* an O vacancy near the interface of Al2O3 on GaN(0001), 2.7 Å into the amorphous Al2O3 from interface 1, the Ga face, (0001), of GaN against Al2O3, at a site bonded to 3 Al: HISS (remark: one site in one model; one charge is only metastable; includes a wider rearrangement of the stack; the carrier is trapped on other atoms nearby; not converged with the cell's size; a lower structure may be missing; the same calculation in HSE06 missed its lab check) transition level above valence band of GaN (+2/+1) 4.69 eV
* an N vacancy near the interface of SiO2 on the polar faces of GaN, 3.9 Å into the GaN from interface 1, the Ga face, (0001), of GaN against SiO2, at a site bonded to 4 Ga: TASK (remark: one site in one model; the same calculation in HSE06 missed its lab check) transition level above valence band of GaN (+1/0) 2.42 eV, transition level above valence band of GaN (0/-1) 2.34 eV
* Ga3≡N• dangling bond near the Si3N4/polar GaN interfaces, depth 1.0 Å in the GaN, N-polar (000-1) face against Si3N4, interface 2: TASK (remark: one site in one model; the same calculation in HSE06 failed its lab check on Si and SiC) transition level above valence band of GaN (0/-1) 0.79 eV
* N vacancy near the interface of pseudomorphic Al0.25Ga0.75N on GaN(0001), 6.0 Å into Al0.25Ga0.75N from interface 1, Ga-face GaN (0001) / Al0.25Ga0.75N, mixed 1 Al, 3 Ga coordination: HISS (remark: one site in one model; a metastable level in HSE06; the same calculation in HSE06 missed its lab check) transition level above valence band of GaN (+3/+2) 1.16 eV, transition level above valence band of GaN (+2/+1) 0.96 eV